Simulation summary

## Al2Ga3Lu (space group P-3m1)
MS2 results
E_f: -0.30 eV atom⁻¹

## CuVTiTa (space group Ama2)
optB88-vdW results
E_f: 0.04 eV atom⁻¹

## SbAl2B2As5 (space group R3m)
hybrid DFT (HSE06) results
E_f: 0.08 eV atom⁻¹

## GaPdRuZr (space group I-4m2)
rSCAN results
E_f: -0.68 eV atom⁻¹

## Cs2Na2MgZnO4 (space group C2)
DFT (r2SCAN) results
E_f: -1.71 eV atom⁻¹

## Sn4CdS5 (space group I4)
optB88-vdW results
remark: doubtful: it includes the strain energy of another functional's geometry
E_f: -0.59 eV atom⁻¹

## CdZn2Fe9 (space group Cmmm)
hybrid DFT (HSE06) results
remark: doubtful: it includes the strain energy of another functional's geometry
E_f: 0.33 eV atom⁻¹

## SnNaN (space group P63mc)
rev-vdW-DF2 results
E_f: -0.19 eV atom⁻¹